DFT results

We ran vdW-DF-C09 on layered hexagonal MgMoN₂ (under uniaxial strain of +2% in the [0001] direction, other dimensions fixed) and found that its strain energy is 6.237 meV atom⁻¹ and its applied uniaxial stress (σ > 0 for tension) is 10.21 GPa.